First-principles data

the aqueous oxidation of the In-As bond of In(OH)2(H2O)-AsH2 (a cluster model of InAs) by H2O2, 1 further explicit water, etchant at 1 mol/L, an alternative to the lowest path found, multistep oxidation / PBE0-D3(BJ)/SMD//B3LYP-D4 (remark: this method missed its lab check; the metal has fewer neighbors than in many solids, so may react far more easily than its film; the metal may hold too few waters; ωB97M-V's barriers on metals are below measured ones) / largest free energy barrier at 25 °C measured from the reactants or any preceding minimum 110.0 kJ/mol